Computed values

With CCSD(T)//PBE0-D3(BJ), we obtain for the gas-phase reaction CH3N(CH3)CHO → HN(CH3)2 + CO (remark: the same calculation in ωB97M-V missed its lab check on main-group barriers) an enthalpy of activation at 298 K for a single step of 331.9 kJ/mol.
Calculations on AlH(acac) adsorbed on Al-terminated RuAl(100) (acac: acetylacetonate) with rev-vdW-DF2 yield a shortest bond from adsorbate Al to surface Al of 2.62 Å, a shortest Al–Ru bond length between adsorbate and surface of 2.71 Å, a shortest O–Al bond length between adsorbate and surface of 1.85 Å, a shortest C–Al bond length between adsorbate and surface of 2.20 Å, a d_max(C-C) within the adsorbate of 1.52 Å and a length of the Al–O bond in the adsorbed state of 1.87 Å.
Calculations on Sc/Ta-substituted SrHfO3 in the perovskite structure (1 Hf-site Sc and 1 Hf-site Ta per 8 f.u.) (lowest arrangement found, stress-free, space group P-1, pseudocubic axes a ≤ b ≤ c) with DFT-LDA (remark: the same calculation in r2SCAN+rVV10 missed its lab check) yield a soft-mode wavenumber along a of 135 1/cm, a wavenumber of the soft transverse optical phonon polarised along b of 144 1/cm, a soft TO mode frequency for E ∥ c of 197 1/cm, a soft-mode share of the a-axis lattice permittivity of 0.21, a ratio of the soft-mode dielectric strength to the ionic permittivity along b of 0.14 and a proportion of the ionic dielectric response along c arising from the soft phonon of 0.12.
Calculations on an O atom (neighbours Ga at 1.88 Å (which has 4 O), Ga at 1.95 Å (4 O), In at 2.29 Å (7 O), In at 2.58 Å (5 O); 3.02 Å from the defect) at an O vacancy holding one H (charge 0; as H on metal; the missing O was bonded to 1 In and 2 Ga; nearest metals Ga at 1.9 Å, In at 2.1 Å, Ga at 2.1 Å, Ga at 3.1 Å and Ga at 3.6 Å) in amorphous indium-gallium oxide (1:5 In:Ga) with HSE06 on r2SCAN geometries (remark: a learned potential made the glass; this form is never the stable one in HSE06) yield a s contribution to the local spin moment in the PAW sphere of 0.013 electrons and a p-electron spin moment of the atom within its PAW sphere of 0.084 electrons.
With r2SCAN + Boltzmann transport with a constant mean free path, we obtain for hexagonal LaPdTl (P-62m) (r2SCAN structure) (remark: this method missed its lab check; so anisotropic that a polycrystal's value can lie far from the mean) a Hall carrier density at 295 K from the absolute value of the average Hall coefficient of 1.27 ×10²² cm⁻³ and a Hall mobility per nanometre of carrier mean free path (T = 295 K) of 2.60 cm2/V·s.
With a mean-field microkinetic model on rev-vdW-DF2 (worse than guessing on published processes), we obtain for thermal ALD of IrAl on Al/Ir-terminated IrAl(110) from Ir(Me-amd)(CO)2, then Al(CH3)2Cl, then H2 (doses: 10 Pa for 2 s then 100 Pa for 10 s then 100 Pa for 10 s, with 5 s purges, Me-amd: N,N'-dimethylacetamidinate) (remark: this model missed its lab check; growth from the precursor alone may be false; the precursor already loosens a ligand as it lands; the model has no sink for the precursor's carbon, so any that stays limits growth; by-products leave only because the model's crowding weakens their binding; unlimited, CVD-like growth from an endless supply of gas, with solid C favoured) a net growth per cycle of aluminum at a deposition temperature of 200 °C of 15 atoms/nm², a net growth per cycle of iridium at a deposition temperature of 200 °C of 15 atoms/nm², a net growth per cycle of aluminum at a deposition temperature of 300 °C of 970 atoms/nm², a net growth per cycle of iridium at a deposition temperature of 300 °C of 970 atoms/nm², a net growth per cycle of aluminum at a deposition temperature of 400 °C of 3200 atoms/nm² and a net growth per cycle of iridium at a deposition temperature of 400 °C of 3200 atoms/nm².
With DLPNO-CCSD(T)/CBS//B3LYP-D4 plus ωB97M-V/SMD solvation, we obtain for the aqueous cleavage of the Ga-P bond of Ga(OH)2(H2O)-PH2 (a cluster model of GaP) by water (no further explicit waters, etchant at 1 mol/L, hydrolysis) (remark: this method missed its lab check; the metal has fewer neighbors than in many solids, so may react far more easily than its film; the metal may hold too few waters; ωB97M-V's barriers on metals are below measured ones) a largest free energy barrier at 25 °C measured from the reactants or any preceding minimum of 92.4 kJ/mol and a log10 of the Eyring rate constant per bond (s⁻¹) in pure water at 25 °C of -3.4.
With DFT (PBEsol), we obtain for polar orthorhombic (Pca21) Hf0.5Zr0.5O2 with Gd on 12.5% of the cation sites, Ti on 6.25% of the cation sites and compensating vacancies on 3.12% of the O sites (stress-free, one quasi-random Hf13Zr13Gd4Ti2O62 cell, single domain, axis 1 the long one and 3 along the polarization as counted from fluorite) (remark: not checked against measurements; the polar phase is strongly distorted) a piezoelectric coefficient d33 of -1.3 pm/V, a piezoelectric coefficient d31 of -0.8 pm/V, a piezoelectric coefficient d32 of -0.8 pm/V, a piezoelectric coefficient d15 of 0.8 pm/V, a piezoelectric coefficient d24 of 10.7 pm/V and a d33,f (clamped film, along c) of -1.81 pm/V.
Calculations on a Zn atom (neighbours O at 1.95, 1.95 and 1.98 Å; H at 1.68 Å; nearest metal Ga at 3.15 Å; 1.68 Å from the defect) at interstitial H (charge 0; as H on metal; nearest metals Zn at 1.7 Å, Zn at 1.8 Å, Zn at 3.0 Å, In at 3.6 Å and In at 3.7 Å) in amorphous 3:1:2 indium-gallium-zinc oxide with DFT (r2SCAN) (remark: a learned potential made the glass; the structure isn't a minimum in HSE06; the isotropic part lacks core polarization; this form is never the stable one in HSE06) yield an isotropic ⁶⁷Zn hyperfine coupling constant of 15.5 MHz, a principal ⁶⁷Zn hyperfine coupling constant of smallest magnitude of 4.0 MHz, a zinc-67 principal hyperfine parameter A of intermediate magnitude of 15.9 MHz and a largest-magnitude ⁶⁷Zn A-tensor principal component of 26.8 MHz.
Calculations on Mo3Sb7 (Im-3m) (r2SCAN structure) with DFT (r2SCAN) yield a ρ₀λ product (constant mean free path approximation) of 22.6 ×10⁻¹⁶ Ω m².
Calculations on a surface W atom (bonded to 10 W, and to C of the adsorbate; level with the adsorbate-free surface's top heavy atom) beside reacted SiMe3(NHSiMe3) (split into C5H16NSi2 (on W) and CH3 (on W)) on clean W(110) (coverage 0.88 per nm²) with r2SCAN ΔSCF on r2SCAN+rVV10 geometries (remark: its lab check passed, but had no case like this; other products may be lower) yield a binding energy of the W 4f7/2 photoemission line (zero at the Fermi level, calibrated using one measured line) of 31.16 eV, a W 4f7/2 relative binding energy (substrate line set to zero) of -0.23 eV, an initial-state component of the W 4f7/2 binding energy shift with respect to the substrate line of -0.13 eV and a W 4f7/2 final-state shift vs. the substrate line of -0.10 eV.
Calculations on the gas-phase reaction ZrF(OMe)3 → ZrF(OMe)2 + OMe with a collision-limit estimate on ωB97M(2)//PBE0-D3(BJ) (remark: not checked against measurements) yield a log10 of the upper limit to the high-pressure-limit rate constant (s⁻¹) at 200 °C of -32.4, a log10 of the upper limit to the high-pressure-limit rate constant (s⁻¹) at 300 °C of -23.2 and a log10 of the upper limit to the high-pressure-limit rate constant (s⁻¹) at 400 °C of -16.7.